| crystal | space group | system | expt. | method | remark | result |
|---|---|---|---|---|---|---|
| wurtz-stannite CZSiS | - | Fe(Cu), on 1 of 8 sublattice sites | undoped Cu2ZnSiS4 (orthorhombic, wurtzite-derived, Pmn21): band gap = 2.94 eV | DD-PBE0 | - | computed largest energy gap near the Fermi level 1.617 eV; computed gap between the highest occupied and lowest unoccupied levels 1.617 eV; net magnetic moment of the simulation cell (spin only) 3 μ_B; maximum local spin moment 2.640 μ_B |
| (010)-oriented In2Al3P3As2 surface | Imm2 | 8.1 Å slab | - | MACE-MPA-0 (machine-learned potential) | - | specific surface energy 0.61 J/m2 |
| Ti3Rh6Sn2Ge | Immm | - | - | SG4 | - | volume 14.8 Å³/atom |
| Cu3AlTe4 | I-42m | V(Al)[0], 32-atom supercell, referenced to the pure elements | - | DFT (PBEsol) | - | ΔEf 2.43 eV |
| SrAg2SiSSe3 | P1 | - | - | MN15 | - | computed largest energy gap near the Fermi level 2.593 eV; computed gap between the highest occupied and lowest unoccupied levels 2.593 eV |
| PdNi2Au3Sn6 | P-3m1 | - | - | hybrid DFT (HSE06) | - | density of states N(E) averaged over approximately EF ± 0.4 eV 0.333 states/eV per atom |
| AgSn2 | I4/mmm | - | - | HSE03 | - | density of states N(E) averaged over approximately EF ± 0.4 eV 0.362 states/eV per atom |
| CsBr2 | I4/mmm | - | - | DFT (r2SCAN) | - | volume 45.2 Å³/atom |
| Sr3Pt4Al4 | I-42m | Ge substituting for Al, 1 in 12 | - | DFT (r2SCAN) | - | length of lattice vector a 7.847 Å; lattice parameter c 7.858 Å; ⟨dNN⟩ (dopant site, 7-fold coordination) 2.674 Å; lattice volume change on a per-atom basis -0.094 % |
| TiPtGe2 | Pmc21 | - | - | DFT (r2SCAN) | - | density of states N(E) averaged over approximately EF ± 0.2 eV 0.498 states/eV per atom |
| KAsF6 (potassium hexafluoroarsenate(V)) | C2/m | (010) surface plane, 11.5 Å slab | - | DFT (LDA) | - | valence band maximum below the vacuum level 9.72 eV |
| Ni6Ge2Si | P-62m | Pt substituting for Ni (13-fold site), 1 in 18 | - | hybrid DFT (HSE06) | - | density of states N(E) averaged over approximately EF ± 0.4 eV 0.207 states/eV per atom |
| Au2Cu2Sn | P4/mbm | Pb(Sn), on 1 of 6 sublattice sites | - | r2SCAN+SOC | - | density of states N(E) averaged over approximately EF ± 0.4 eV 0.258 states/eV per atom |
| chalcopyrite copper aluminium disulphide | - | - | band gap = 3.5 eV (chalcopyrite) | HISS | - | computed largest energy gap near the Fermi level 3.686 eV; computed gap between the highest occupied and lowest unoccupied levels 3.686 eV |
| MoSeTe | Pnnm | freestanding sheet, 3-layer slab | - | DFT (LDA) | - | valence band maximum below the vacuum level 5.19 eV |
| InAl4PAs4 | Imm2 | Ga(Al) (site 2 of 4), on 1 of 20 sublattice sites | - | DFT (r2SCAN) | - | length of lattice vector a 4.040 Å; cell parameter along the b axis 4.040 Å; lattice parameter c 28.65 Å; ⟨dNN⟩ (dopant site, 4-fold coordination) 2.466 Å; lattice volume change on a per-atom basis -0.017 % |
| Ir2PdSn4 | R-3m | - | - | DFT (PBEsol) | - | softest optical mode frequency at q = 0 (negative if unstable) 66.01 cm^-1 |
| Sc2Pd2Sn | R-3m | - | - | MACE-MPA-0 (machine-learned potential) | - | softest optical mode frequency at q = 0 (negative if unstable) 65.79 cm^-1 |
| TaMoSi2C4 | P3m1 | Sb substituting for Ta, 1 in 4 | - | DFT (PBEsol) | - | length of lattice vector a 3.142 Å; lattice parameter c 11.03 Å; ⟨dNN⟩ (dopant site, 4-fold coordination) 2.098 Å; lattice volume change on a per-atom basis 0.686 % |
| (001)-oriented ScCr2Te4 surface | C2/m | 6.1 Å slab | - | PBEsol+SOC | - | work function 4.96 eV |
| (100)-oriented ZrIn3 surface | I4/mmm | 8.4 Å slab | - | hybrid DFT (HSE06) | - | computed energy gap 0.00 eV |
| Sr2ZnPAs | Cmc21 | (110) surface, 16.3 Å film | - | MVS | - | CBM depth below vacuum 1.38 eV |
| Zr2TiMoZn2 | Cmmm | - | - | SevenNet-0 (machine-learned potential) | - | incompressibility 119 GPa |
| (001)-oriented BaNiSi surface | Cmce | 15.0 Å slab | - | DFT (r2SCAN) | - | average nearest-neighbor distance 2.574 Å; z_max − z_min of the slab's atomic positions 13.64 Å; shortest interatomic contact 2.129 Å |
| (10-10)-oriented MgSn5 surface | P-62m | 4.9 Å slab | - | BEEF-vdW | doubtful: it includes the strain energy of another functional's geometry | specific surface energy 0.35 J/m2 |
| (11-20)-oriented Mg2Pd4AuBi surface | R-3m | 9.1 Å slab | - | r2SCAN+SOC | - | density of states N(E) averaged over approximately EF ± 0.2 eV 0.402 states/eV per atom |
| Ta3Al2C | P4132 | - | - | SCAN | doubtful: it includes the strain energy of another functional's geometry | formation energy -0.48 eV/atom |
| Ta3Mo8 | C2/m | W(Ta) (site 2 of 2), on 1 of 9 sublattice sites | - | hybrid DFT (HSE06) | - | substitution energy E_sub 0.48 eV |
| ordered Cd0.25Zn0.75Se | I-42m | - | - | hybrid DFT (HSE06) | - | volume 24.5 Å³/atom |
| ordered Hf0.5Ti0.5Se2 | P2/m | - | - | DFT (LDA) | - | density of states N(E) averaged over approximately EF ± 0.4 eV 0.297 states/eV per atom |
| CuAgCdI4 | C2 | - | - | HLE16 | - | CBM effective mass 0.61 m_e |
| Hf2NbTe6 | - | V(Te)[0] (next to 3 Hf) in a sheet, 27-atom supercell, referenced to the pure elements | - | DFT (r2SCAN) | - | ΔEf 2.31 eV |